elementary step Ir(CH₂CHCH₂)₃* → Ir(CH₂CHCH₂)₂* + CH₂CHCH₂* on Ir(211) in the presence of 2.2 preadsorbed CH₂CHCH₂ per nm², surface cell area 1.82 nm²; r²SCAN+rVV10//rev-vdW-DF2 (remark: the same calculation in rev-vdW-DF2 missed its lab check on clean surfaces' barriers); activation barrier from the adsorbed reactant 0.56 eV; energy of the transition state relative to the gas-phase reactant -2.78 eV; energy of the transition state less that on the clean surface, both relative to the gas 3.31 eV
amorphous In-Ga-Zn-O (In:Ga:Zn = 1:1:2), O atom (neighbours Zn at 1.90 Å (which has 4 O), Zn at 2.02 Å (4 O), In at 2.11 Å (6 O), In at 2.20 Å (6 O)), pristine, quenched model 7, 1 eV broadening, energies calibrated against the measured ZnO peak; r²SCAN with half a core hole (remark: not checked against measurements; a learned potential made the glass); peak cross-section of the O K-edge absorption (1st of 2 peaks) 0.97 Mb; peak cross-section of the O K-edge absorption (2nd of 2 peaks) 1.21 Mb
amorphous In-Ga-Zn-O (In:Ga:Zn = 2:1:1), O atom (bonded to 2 In and 1 Ga; 3.51 Å from the defect) at an O vacancy holding two H (charge 0; as two H on metals; the missing O was bonded to 3 In; nearest metals In at 1.9 Å, In at 2.1 Å, In at 2.3 Å, In at 3.1 Å and Ga at 3.4 Å); r2SCAN (remark: not checked against measurements; a learned potential made the glass; with the core hole its sign may differ); initial-state O 1s binding-energy shift (relative to its element's mean in the defect-free film) -0.07 eV; initial-state O 1s binding-energy shift (relative to the same atom without the defect) 0.03 eV
OH-terminated α-cristobalite SiO₂(101) with 4.9 OH nm⁻² as single silanols, reaction O-InMe2* + H → O-InMe* + CH4 (ligand's removal by a hydrogen atom; following O-H* + InMe3 → O-InMe2* + CH4; the grafted In is bonded to one O and one OH of the surface), 1.63 nm² supercell; HSE06-D3(BJ)//r²SCAN+rVV10 with a ωB97M-V cluster correction (remark: not checked against measurements; an electron probably moves, or a bond changes, on adsorption; the surface has already gained unpaired spins); adsorption energy before reaction (negative if bound) -0.25 eV